{"formula": "Ti5CuSb3", "sg": "P63/mcm", "xc": "r²SCAN", "mean phonon frequency (Ti) [cm-1]": 216, "mean phonon frequency (Cu) [cm-1]": 137, "mean phonon frequency (Sb) [cm-1]": 144}
{"formula": "BaMg2Bi2", "sg": "P-3m1", "case": "p-type conduction", "xc": "HSE06 with spin–orbit coupling", "Seebeck coefficient at 300 K (doping 1e+18 per cm³) [μV/K]": 342, "Seebeck coefficient at 300 K (doping 1e+19 per cm³) [μV/K]": 179, "Seebeck coefficient at 300 K (doping 1e+20 per cm³) [μV/K]": 62}
{"formula": "Mg3Ta2O8", "sg": "Cmce", "xc": "r²SCAN", "remark": "without LO-TO splitting", "highest zone-center phonon frequency [cm⁻¹]": 885}
{"formula": "SrNiPuO6", "sg": "C2/c", "xc": "r²SCAN+U", "rms displacement along one axis at 298 K (Sr) [Å]": 0.091, "rms displacement along one axis at 298 K (Ni) [Å]": 0.078, "rms displacement along one axis at 298 K (Pu) [Å]": 0.070, "rms displacement along one axis at 298 K (O) [Å]": 0.099}
{"formula": "La3AgSnS7", "sg": "P63", "xc": "r²SCAN", "remark": "signs depend on the cell's orientation", "electrons' part of the Pockels coefficient (r13) [pm/V]": -0.54, "electrons' part of the Pockels coefficient (r51) [pm/V]": -0.54, "electrons' part of the Pockels coefficient (r33) [pm/V]": 0.33, "electrons' part of the Pockels coefficient (r41) [pm/V]": 0.00}
{"formula": "AgAl2", "sg": "P-3m1", "xc": "r²SCAN", "plasma energy [eV]": 8.1, "root mean square Fermi speed [×10⁶ m/s]": 1.28, "states of both spins at Fermi level [per eV per atom]": 0.25, "electron phonon coupling lambda": 0.31, "transport electron phonon coupling": 0.29, "phonon energy below which half of the transport coupling lies [meV]": 23}
{"formula": "CsPr(CO3)2", "sg": "P-1", "xc": "r²SCAN", "mean phonon frequency (Cs) [cm-1]": 66, "mean phonon frequency (Pr) [cm-1]": 140, "mean phonon frequency (C) [cm-1]": 1003, "mean phonon frequency (O) [cm-1]": 488}
{"formula": "Ag2CdSiTeS3", "sg": "Cm", "xc": "r²SCAN", "band edge's slope at 300 K (conduction edge at a fixed lattice) [meV/K]": -0.18, "band edge's zero point shift (conduction edge at a fixed lattice) [meV]": -33, "band edge's shift at 300 K (conduction edge at a fixed lattice) [meV]": -73}
{"formula": "MgCdSn2As4", "sg": "I-4", "xc": "r²SCAN with spin–orbit coupling", "remark": "The undoped crystal's own electrons and holes change the coefficient by 10 μV/K or more up to 10¹⁸ per cm³ at 600 K and up to 10¹⁹ at 900 K, and the second set's often at heavier doping and lower temperature too. Those values, of which some even have their sign reversed, hang on the gap, and on giving electrons and holes the same relaxation time. r2SCAN usually makes a gap too narrow. HSE06 gives these bands a gap of 0.80 eV", "undoped Seebeck coefficient with scattering by density of states (300 K) [μV/K]": -815, "undoped Seebeck coefficient with scattering by density of states (600 K) [μV/K]": -389, "undoped Seebeck coefficient with scattering by density of states (900 K) [μV/K]": -246}
{"formula": "Zn2SnGeN4", "sg": "Pmn21", "case": "temperature: 600 K", "xc": "r²SCAN", "lattice thermal conductivity within one 100 nm grain (a) [W/(m K)]": 9.4, "lattice thermal conductivity within one 100 nm grain (b) [W/(m K)]": 7.2, "lattice thermal conductivity within one 100 nm grain (c) [W/(m K)]": 9.3}
{"formula": "NaSr3TaO6", "sg": "R-3c", "xc": "r²SCAN", "mean on site force constant (Na) [N/m]": 78, "mean on site force constant (Sr) [N/m]": 122, "mean on site force constant (Ta) [N/m]": 494, "mean on site force constant (O) [N/m]": 162}
{"formula": "MgTiIrAl", "sg": "F-43m", "xc": "r²SCAN", "remark": "signs depend on the cell's orientation", "piezoelectric strain coefficient (d14) [pC/N]": -2.1}
{"formula": "CsPO2N2H4", "sg": "P43212", "xc": "r²SCAN", "electronic permittivity": 2.57, "ionic permittivity": 2.95, "refractive index": 1.60, "birefringence": 0.010, "reflectance below the gap": 0.054, "electronic polarisability [Å³ per formula unit]": 9.93}
{"formula": "Ta8Rh", "sg": "I4/mmm", "xc": "PBEsol with spin–orbit coupling", "root mean square Fermi speed [×10⁶ m/s]": 0.47, "coupling weighted logarithmic mean phonon energy [meV]": 14, "coupling weighted root mean square phonon energy [meV]": 16, "lambda times mean square phonon energy [meV²]": 120, "phonon energy below which half of lambda lies [meV]": 15, "highest phonon energy [meV]": 24}
{"formula": "SrHgO2", "sg": "R-3m", "xc": "r²SCAN", "mean on site force constant (Sr) [N/m]": 119, "mean on site force constant (Hg) [N/m]": 255, "mean on site force constant (O) [N/m]": 168}
{"formula": "Ni2Si(P2O7)2", "sg": "C2/c", "xc": "r²SCAN+U", "rms displacement at 298 K (Ni, a) [Å]": 0.076, "rms displacement at 298 K (Ni, b) [Å]": 0.079, "rms displacement at 298 K (Ni, c) [Å]": 0.081, "rms displacement at 298 K (Si, a) [Å]": 0.060, "rms displacement at 298 K (Si, b) [Å]": 0.072, "rms displacement at 298 K (Si, c) [Å]": 0.063}
{"formula": "Ba3CoSb2O9", "sg": "P-3m1", "case": "temperature: 600 K", "xc": "r²SCAN+U", "frequency below which heat is carried (50%) [cm-1]": 59, "frequency below which heat is carried (90%) [cm-1]": 249}
{"formula": "Ba2Mg2Sb3", "sg": "C2/m", "xc": "r²SCAN and r²SCAN+rVV10", "highest polar longitudinal frequency [cm-1]": 263}
{"formula": "La2OTe2", "sg": "Ibam", "xc": "r²SCAN with spin–orbit coupling", "remark": "The undoped crystal's own electrons and holes change the coefficient by 10 μV/K or more up to 10¹⁸ per cm³ at 600 K and up to 10¹⁹ at 900 K, and the second set's often at heavier doping and lower temperature too. Those values, of which some even have their sign reversed, hang on the gap, and on giving electrons and holes the same relaxation time. r2SCAN usually makes a gap too narrow. HSE06 gives these bands a gap of 0.59 eV", "undoped Seebeck coefficient (a, 300 K) [μV/K]": 145, "undoped Seebeck coefficient (a, 600 K) [μV/K]": 57, "undoped Seebeck coefficient (a, 900 K) [μV/K]": 31, "undoped Seebeck coefficient (b, 300 K) [μV/K]": -404, "undoped Seebeck coefficient (b, 600 K) [μV/K]": -258, "undoped Seebeck coefficient (b, 900 K) [μV/K]": -209}
{"formula": "ThGa2", "sg": "P6/mmm", "case": "negative charge carriers (e⁻)", "xc": "r²SCAN with spin–orbit coupling", "remark": "The undoped crystal's own electrons and holes change the coefficient by 10 μV/K or more up to 10²¹ per cm³ at 300 K, up to 10²¹ at 600 K and up to 10²¹ at 900 K, and the second set's often at heavier doping and lower temperature too. Those values hang on the overlap, and on giving electrons and holes the same relaxation time. r2SCAN can close a real gap", "highest power factor over relaxation time (300 K) [×10¹⁰ W/(m K² s)]": 20, "highest power factor over relaxation time (600 K) [×10¹⁰ W/(m K² s)]": 56, "highest power factor over relaxation time (900 K) [×10¹⁰ W/(m K² s)]": 86}
{"formula": "Ca4PdO6", "sg": "R-3c", "case": "temperature: 300 K", "xc": "r²SCAN", "frequency below which heat is carried in 100 nm grains (50%) [cm-1]": 97, "frequency below which heat is carried in 100 nm grains (90%) [cm-1]": 288}
{"formula": "LiFeSiO4", "sg": "Pc", "xc": "r²SCAN+U and HSE06", "elastic constant (C44) [GPa]": 16.5, "elastic constant (C55) [GPa]": 32.5, "elastic constant (C66) [GPa]": 18.3, "elastic constant (C15) [GPa]": -0.8, "elastic constant (C25) [GPa]": -1.8, "elastic constant (C35) [GPa]": 5.8}
{"formula": "CuGeON", "sg": "Pmc21", "case": "at 300 K", "xc": "r²SCAN", "lattice thermal conductivity within one 100 nm grain (a) [W/(m K)]": 15, "lattice thermal conductivity within one 100 nm grain (b) [W/(m K)]": 9.3, "lattice thermal conductivity within one 100 nm grain (c) [W/(m K)]": 14}
{"formula": "Hf3O3N2", "sg": "Cm", "case": "holes", "xc": "HSE06 with spin–orbit coupling", "Seebeck coefficient at 300 K (doping 1e+18 per cm³) [μV/K]": 643, "Seebeck coefficient at 300 K (doping 1e+19 per cm³) [μV/K]": 445, "Seebeck coefficient at 300 K (doping 1e+20 per cm³) [μV/K]": 256, "Seebeck coefficient at 300 K (doping 1e+21 per cm³) [μV/K]": 102}
{"formula": "Ga2AlSb3", "sg": "I-4m2", "case": "at 600 K", "xc": "r²SCAN+rVV10", "frequency below which heat is carried (50%) [cm-1]": 35, "frequency below which heat is carried (90%) [cm-1]": 76}
{"formula": "Ba3Rh2RuO9", "sg": "R3m", "xc": "r²SCAN", "volume [Å³ per atom]": 13.8}
{"formula": "KTlHgSnTe4", "sg": "I222", "xc": "r²SCAN+rVV10", "highest phonon frequency [cm-1]": 193, "highest longitudinal phonon frequency at gamma [cm-1]": 193, "mean phonon frequency [cm-1]": 86, "Debye temperature of the mean phonon frequency [K]": 165, "widest phonon gap [cm-1]": 39, "zero point energy [meV/atom]": 16.0}
{"formula": "CsNdO2", "sg": "P63/mmc", "xc": "r²SCAN", "vibrational free energy (50 K) [meV/atom]": 38, "vibrational free energy (100 K) [meV/atom]": 34, "vibrational free energy (200 K) [meV/atom]": 17, "vibrational free energy (298 K) [meV/atom]": -11, "vibrational free energy (600 K) [meV/atom]": -137, "vibrational free energy (1000 K) [meV/atom]": -363}
{"formula": "NH6PO4", "sg": "I-42d", "case": "p-type conduction", "xc": "HSE06 with spin–orbit coupling", "remark": "The holes are so heavy that they may hop rather than move in bands, which the calculation assumes", "highest power factor over relaxation time (300 K) [×10¹⁰ W/(m K² s)]": 12, "highest power factor over relaxation time (600 K) [×10¹⁰ W/(m K² s)]": 12, "highest power factor over relaxation time (900 K) [×10¹⁰ W/(m K² s)]": 11}
{"formula": "CoPSe", "sg": "P21/c", "case": "negative charge carriers (e⁻)", "xc": "r²SCAN with spin–orbit coupling", "remark": "The undoped crystal's own electrons and holes change the coefficient by 10 μV/K or more up to 10¹⁸ per cm³ at 300 K, up to 10¹⁹ at 600 K and up to 10²⁰ at 900 K, and the second set's often at heavier doping and lower temperature too. Those values, of which some even have their sign reversed, hang on the gap, and on giving electrons and holes the same relaxation time. r2SCAN usually makes a gap too narrow. HSE06 gives these bands a gap of 0.92 eV", "Seebeck coefficient at 900 K (doping 1e+18 per cm³) [μV/K]": 90, "Seebeck coefficient at 900 K (doping 1e+19 per cm³) [μV/K]": 53, "Seebeck coefficient at 900 K (doping 1e+20 per cm³) [μV/K]": -226, "Seebeck coefficient at 900 K (doping 1e+21 per cm³) [μV/K]": -180}
{"formula": "CaInBr3", "sg": "Cmcm", "case": "negative charge carriers (e⁻)", "xc": "r²SCAN with spin–orbit coupling", "Seebeck coefficient at 900 K (doping 1e+18 per cm³) [μV/K]": -702, "Seebeck coefficient at 900 K (doping 1e+19 per cm³) [μV/K]": -505, "Seebeck coefficient at 900 K (doping 1e+20 per cm³) [μV/K]": -316, "Seebeck coefficient at 900 K (doping 1e+21 per cm³) [μV/K]": -152}
{"formula": "BiTiSbO6", "sg": "P312", "xc": "r²SCAN", "electronic permittivity": 5.40, "refractive index": 2.32, "birefringence": 0.066, "reflectance below the gap": 0.159, "electronic polarisability [Å³ per formula unit]": 16.7, "highest polar longitudinal frequency [cm-1]": 706}